Formula & System & Functional & Remark & Standard deviation of the complete electron paramagnetic resonance line shape from hyperfine coupling to indium, gallium and hydrogen nuclei [mT] & Standard deviation of the full EPR spectrum due to In, Ga and H hyperfine splittings excluding the largest-contributing nucleus [mT] & Fractional spin participation ratio in a supercell of approximately 170 atoms \\
\hline
InGaZnO$_4$ quenched into the amorphous state at 3 K ps⁻¹ & interstitial H (charge 0; as H on metal; nearest metals Zn at 1.7 Å, Ga at 2.1 Å, Zn at 2.8 Å, Ga at 3.2 Å and In at 3.4 Å) & r²SCAN & not checked against measurements; a learned potential made the glass; this form is never the stable one in HSE06 & 16.4 & 4.4 & 0.039 \\
a-InGaZnO (In:Ga:Zn = 1:3:2) & interstitial H (charge 0; as H on metal; nearest metals Zn at 1.7 Å, Ga at 2.8 Å, Ga at 2.8 Å, Zn at 3.0 Å and Zn at 3.1 Å) & r²SCAN & not checked against measurements; a learned potential made the glass; the structure isn't a minimum in HSE06; this form is never the stable one in HSE06 & 18.7 & 2.4 & 0.028 \\